{"formula": "4H-SiC", "sg": "P63mc", "case": "S substitutional on C, 4H polytype, charge +1, spin 1/2, on the hexagonal site of C, about Cs symmetry, nucleus: C with 4 Si at 1.88 to 1.90 Å, 4.46 Å from the atom with the most spin, mean of 3 alike", "xc": "HSE06", "principal ¹³C hyperfine value (smallest in size) [MHz]": 22.8, "principal ¹³C hyperfine value (middle in size) [MHz]": 22.8, "principal ¹³C hyperfine value (largest in size) [MHz]": 25.6, "core-polarization part of the isotropic ¹³C hyperfine coupling [MHz]": -0.34}